| compound | space group | theory | remark | net magnetic moment [μB per atom] |
|---|---|---|---|---|
| K<sub>2</sub>Ru(NO)(NO<sub>2</sub>)<sub>2</sub>Cl<sub>3</sub> | P2<sub>1</sub>/m | r2SCANh | - | 0.00 |
| MnF<sub>3</sub> | P2/c | r2SCAN+U+rVV10 | - | 1.00 |
| WSBr | F-43m | r2SCAN+rVV10 | - | 0.00 |
| shandite Co<sub>3</sub>InSnS<sub>2</sub> | - | DFT-PBE | - | 0.00 |
| YO(OH) | P2<sub>1</sub>3 | DFT-PBE | - | 0.00 |
| La6Mn4P4O7 | R-3m | DFT (r2SCAN) | - | 0.00 |
| TiMn<sub>3</sub>Pt<sub>4</sub> | Pm-3m | DFT (r2SCAN) | the magnetic order is undecided | 0.41 |
| W<sub>3</sub>Re<sub>3</sub>Os<sub>2</sub>Al<sub>8</sub> | P4mm | DFT (r2SCAN) | - | 0.00 |
| Sr<sub>5</sub>Ge<sub>3</sub> | I4/mcm | DFT (r2SCAN) | - | 0.00 |
| Ti<sub>2</sub>VH<sub>6</sub> | P-3m1 | DFT-PBE | - | 0.00 |
| CsFeCu<sub>3</sub>As<sub>2</sub> | Pnma | r2SCAN+rVV10 | the magnetic order is undecided | 0.00 |
| VFe2As | I4/mmm | DFT-PBE | - | 0.00 |
| FeMoBr<sub>6</sub> | Cc | r2SCAN+rVV10 | - | 0.25 |
| CaNiSb | P213 | DFT (r2SCAN) | - | 0.00 |
| Ba<sub>3</sub>Fe<sub>7</sub>O<sub>12</sub>(BO<sub>3</sub>) | R3 | DFT (r2SCAN) | - | 0.19 |
| ZrGeTe4 | Cmc21 | r2SCAN+rVV10 | - | 0.00 |
| MoO | P4<sub>2</sub>/mmc | r2SCAN+U | - | 0.00 |
| K<sub>4</sub>Pb<sub>3</sub>Bi<sub>3</sub>Se<sub>10</sub> | C2/m | r2SCAN+rVV10 | the magnetic order is undecided | 0.04 |
| AgBiSe2 | P63mc | r2SCAN+rVV10 | - | 0.00 |
| SrPo | Fm-3m | HSEsol | - | 0.00 |
| Ac<sub>3</sub>Bi<sub>2</sub>Sb | I4/mmm | DFT (r2SCAN) | - | 0.00 |
| Mn<sub>2</sub>SiON<sub>2</sub> | Cmc2<sub>1</sub> | r2SCAN+rVV10 | - | 0.00 |
| Be<sub>3</sub>P<sub>4</sub>O<sub>13</sub> | P4<sub>1</sub>2<sub>1</sub>2 | DFT (r2SCAN) | - | 0.00 |
| CsIn<sub>5</sub>Te<sub>8</sub> | I-4m2 | DFT (r2SCAN) | - | 0.00 |
| Tl<sub>2</sub>MoO<sub>4</sub> | C2 | DFT (r2SCAN) | - | 0.00 |
| CaCr<sub>2</sub>Te<sub>4</sub> | Fd-3m | DFT (r2SCAN) | - | 0.86 |
| PdAsPO6 | P312 | DFT (r2SCAN) | - | 0.00 |
| PbFe3Te3 | P21/m | DFT (r2SCAN) | - | 0.00 |
| SrMgF<sub>4</sub> | Cmc2<sub>1</sub> | DFT (r2SCAN) | - | 0.00 |
| BaPtCd | Pnma | DFT (r2SCAN) | - | 0.00 |
| CuBeAs | F-43m | r2SCAN+rVV10 | - | 0.00 |
| Lu2GaNbO6 | P21/c | DFT (r2SCAN) | - | 0.00 |